First-principles data

We ran r2SCAN + transition-state theory with r2SCAN vibrations on the Si adatom on Ni/Si-terminated δ-Ni2Si(001) (non-reconstructed surface, lowest-γ termination) (remark: this method missed its lab check on pure metals' adatoms; its lowest form is Ni vacancy plus Si adatom plus Ni adatom; this ideal face wouldn't be stable in equilibrium) and found that its log10[Dd (cm²/s)] across [010] at T = 300 °C is -8.8, its lg(δD) for surface mass transport, δD in cm³/s, T = 100 °C, across [010], stoichiometric crystal is -31.3, its lg(δD) for surface mass transport, δD in cm³/s, T = 300 °C, across [010], stoichiometric crystal is -23.7 and its lg(δD) for surface mass transport, δD in cm³/s, T = 400 °C, across [010], stoichiometric crystal is -21.5.
When interstitial Si in MoSi2 in I4/mmm is calculated with r2SCAN + transition-state theory with r2SCAN vibrations (remark: this method missed its lab check on diffusion in compounds; a lower path may exist), the log10 of the defect diffusion coefficient along the c axis in cm²/s at 300 °C is -24.2.